Simulation summary

[GAM] AlZnHf2 [No. 47]: compression modulus = 116 GPa
[PET-OMat-S (machine-learned potential)] CuMoNb2 [No. 123]: compression modulus = 181 GPa
[PET-MAD-S 1.6+D3(BJ) (machine-learned potential)] sodium fluorotitanate [No. 162]: compression modulus = 54 GPa
[PET-OMat-S (machine-learned potential)] IrCsS2 [No. 194]: compression modulus = 62 GPa
[HSE] Zr6CBi [R-3]: compression modulus = 113 GPa
[PET-OMat-S (machine-learned potential)] TiMoCo5Pt [Pmm2]: compression modulus = 203 GPa
[MACE-MPA-0 (machine-learned potential)] In2Au5Pd [No. 25]: compression modulus = 109 GPa
[PET-OMat-S (machine-learned potential)] Al6Zn2Zr3Hf [No. 160]: compression modulus = 113 GPa
[SevenNet-l3i5 (machine-learned potential)] Nb7Cr3 [No. 12] (remark: doubtful: it relaxed to a cell whose proportions differ from the given one's by over 8%): compression modulus = 170 GPa
[rVV10] Zn2HgP6F6 [C2/m]: compression modulus = 47 GPa
[GGA-PBEsol] AuTi5 [No. 123]: compression modulus = 128 GPa
[PET-OMat-S (machine-learned potential)] NbAu2 [Immm]: compression modulus = 166 GPa
[PET-OMAD-S (machine-learned potential)] Ga5Ir2Ba [No. 71]: compression modulus = 55 GPa
[EAM (force field)] Pt3Co [No. 123]: compression modulus = 264 GPa
[MACE-MPA-0 (machine-learned potential)] Zn7Se6Te [R3m]: compression modulus = 54 GPa
[MACE-MPA-0 (machine-learned potential)] Mn4PdFe [Amm2]: compression modulus = 105 GPa
[PET-OMAD-S+D3(BJ) (machine-learned potential)] ordered AlP0.25As0.75 [No. 38]: compression modulus = 77 GPa
[GGA-PBEsol] GaBN2 [No. 160]: compression modulus = 246 GPa
[PET-OMat-S (machine-learned potential)] CoPtNi2 [I-4m2]: compression modulus = 181 GPa
[PET-MAD-S 1.6 (machine-learned potential)] Ba2SrCu3In9 [Fmm2]: compression modulus = 51 GPa
[MACE-MPA-0 (machine-learned potential)] Ni6CoSi7 [P4/mmm]: compression modulus = 178 GPa
[MACE-MPA-0 (machine-learned potential)] CrMnSnO6 [No. 149]: compression modulus = 173 GPa
[PET-OMat-S (machine-learned potential)] InSc2Se4Cl [No. 12]: compression modulus = 60 GPa
[SevenNet-0 (machine-learned potential)] Hg5Se4Te [R3m]: compression modulus = 40 GPa